DFT results

When Cr3CN (Cmcm) is calculated with PBEsol, the density of states within about 0.4 eV of the Fermi level is 0.856 states/eV per atom.

We ran HSE06 on ScAlGeSe (I-4m2) (remark: doubtful: it includes the strain energy of another functional's geometry) and found that its energy of mixing from Sc2GeSe and Al2GeSe in the P4/mmm structure is 91.84 meV/atom.

We ran PBEsol on Sr2IrGaO6 (C2/m) and found that its net moment is 0.16 μB per atom.

When Ag7Cu2 (C2/m) is calculated with OFR2 (remark: doubtful), the density of states within about 0.4 eV of the Fermi level is 0.262 states/eV per atom.

When Ir2SbAsTe2 (P21) is calculated with r2SCAN (remark: doubtful: two programs disagree under PBEsol), the energy of formation is -0.49 eV per atom.

We ran PBEsol on a neutral vacancy on the Co sublattice (V_Co) in BaFeCoP2 (I-4m2) (pure-element reservoirs, 25-atom supercell) and found that its defect formation energy is 2.04 eV.

We ran HSE12s on the (10-10) surface of LaVN2 (P3121) (11.2 Å film) (remark: doubtful) and found that its work function is 3.02 eV.

We ran HSE06 on Pb4CdTe3S2 (Imm2) and found that its volume is 30.2 Å³ per atom.